DFT results

r²SCAN ΔSCF on r²SCAN+rVV10 geometries run on adsorbate-free Mo (110) facet, surface Mo atom (bonded to 10 Mo, and to Mo of the adsorbate; level with the adsorbate-free surface's top heavy atom) beside reacted Mo(NtBu)2(NMe2)2 (split into C10H24MoN3 (on Mo) and C2H6N (on Mo)), coverage 0.65 per nm² (remark: its lab check passed, but had no case like this; other products may be lower) finished: Mo 3d5/2 core-level binding energy relative to E_F (calibrated against one experimental peak) = 227.73 eV, Mo 3d5/2 core-level shift with respect to the substrate line = -0.17 eV, Mo 3d5/2 CLS in the initial-state approximation, relative to the substrate peak = -0.17 eV, final-state contribution to the Mo 3d5/2 core-level shift relative to the substrate peak = 0.00 eV